With PET-OMat-S (machine-learned potential), we obtain for Ta2RuNi (space group P4/mmm) a lowest zone-center optical phonon frequency (negative if imaginary) of 86.23 cm⁻¹.
With PET-MAD-S 1.6 (machine-learned potential), we obtain for Li3F2Cl (space group No. 164) a lowest zone-center optical phonon frequency (negative if imaginary) of 106.6 cm⁻¹.
With r2SCAN, we obtain for Sc4HfTiIn6 (space group No. 139) (biaxially strained by +1.5% in the (001) plane) a lowest zone-center optical phonon frequency (negative if imaginary) of 66.52 cm⁻¹.
Calculations on Ag2CdGeSe2Te2 (space group C2) (+1% uniaxial strain along [010], other dimensions held) with PET-MAD-S 1.6 (machine-learned potential) yield a lowest zone-center optical phonon frequency (negative if imaginary) of 31.20 cm⁻¹.
Calculations on Cd4Zn3S5Te2 (space group No. 160) (biaxially strained by +1% in the (0001) plane) with Stillinger-Weber (force field) yield a lowest zone-center optical phonon frequency (negative if imaginary) of 29.89 cm⁻¹.
Calculations on KLi2Sb (space group No. 166) with HSE12 yield a lowest zone-center optical phonon frequency (negative if imaginary) of 62.74 cm⁻¹.
Calculations on Nb3TaMo4 (space group No. 123) with HSE06 yield a lowest zone-center optical phonon frequency (negative if imaginary) of 53.54 cm⁻¹.
With r2SCAN, we obtain for PtPbF6 (space group No. 148) (fixed NiPbF6 cell) a lowest zone-center optical phonon frequency (negative if imaginary) of 79.83 cm⁻¹.
With PBEsol, we obtain for BaMg3S4 (space group P63/mmc) (on the lattice of BaMg3Se4) a lowest zone-center optical phonon frequency (negative if imaginary) of 29.00 cm⁻¹, a mean electronic dielectric constant ε_∞ of 5.742, a long-wavelength index of refraction (isotropic average) of 2.396 and a signed birefringence (n_ε − n_ω) of 0.084.
Calculations on V3Ru (space group No. 71) with SevenNet-l3i5 (machine-learned potential) yield a lowest zone-center optical phonon frequency (negative if imaginary) of 100.6 cm⁻¹.
With PET-MAD-S 1.6 (machine-learned potential), we obtain for Na4InI5 (space group Immm) (on the lattice of Na4AgI5) a lowest zone-center optical phonon frequency (negative if imaginary) of 24.15 cm⁻¹.
With r2SCAN, we obtain for Ba2LaRuO6 (space group No. 148) (under uniaxial strain of +2% in the [0001] direction) (remark: not the ground state) a lowest zone-center optical phonon frequency (negative if imaginary) of -37.64 cm⁻¹.